First-principles data

NaCdBi (No. 216) by DFT (r2SCAN) => computed E$_{gap}$ 0.00 eV
LuSc$_{2}$Ga$_{2}$N$_{5}$ (No. 166) by rev-vdW-DF2 => computed E$_{gap}$ 0.89 eV
PdIn2 (Fm-3m) by HISS => computed E$_{gap}$ 0.00 eV
LaZnSi (No. 187) by sX-LDA => computed E$_{gap}$ 0.00 eV
AgInCl₃Br (#1) by hybrid DFT (HSE06) => computed E$_{gap}$ 3.82 eV
Na2ZnGeTe4 (I-4) by HISS+SOC => computed E$_{gap}$ 1.95 eV
K$_{4}$IBrCl$_{2}$F$_{4}$ (No. 38) by LAK => computed E$_{gap}$ 2.51 eV
ScZn$_{2}$GaAl (No. 44) by rMS-RPBEl => computed E$_{gap}$ 0.00 eV
CaLaNi2Si4 (Amm2), +3% biaxial strain in the (100) plane by hybrid DFT (HSE06) => computed E$_{gap}$ 0.00 eV
Cs$_{3}$RbNa$_{2}$Sb$_{2}$ (No. 156) by SG4 => computed E$_{gap}$ 0.47 eV
In4As3Sb (R3m), -1% biaxial strain in the (0001) plane by hybrid DFT (HSE06) => computed E$_{gap}$ 0.00 eV
IrAl$_{2}$ (No. 71) by r2SCAN-L => computed E$_{gap}$ 0.00 eV
Sn$_{6}$Se$_{2}$TeS$_{3}$ (No. 5) by DFT (PBEsol) => computed E$_{gap}$ 0.00 eV
Zn$_{2}$SiS$_{4}$ (No. 227) by DD-PBE0 => computed E$_{gap}$ 1.68 eV
PbZnS2 (Pmn21), at 4 GPa by GLLB-SC => computed E$_{gap}$ 1.55 eV
BaY$_{2}$O$_{4}$ (No. 63), cell parameters taken from BaLa$_{2}$O$_{4}$ by hybrid DFT (HSE06) => computed E$_{gap}$ 4.53 eV